Computed values

rev-vdW-DF2 run on trigonal AsGe2SbTe5 (space group P3m1), neutral missing Ge atom (site 2 of 2), 36-atom supercell, referenced to the pure elements finished: formation energy = 0.41 eV